DFT results

Task: estimate the BEEF-vdW result for hexagonal Ni3In (No. 194).
Answer: magnetization M 0.12 μB/atom

Q: What does DFT (LDA) give for tetragonal Pb2Sc2O5 (No. 123) (remark: doubtful: it includes the strain energy of another functional's geometry)?
A: The heat of formation is -2.53 eV per atom.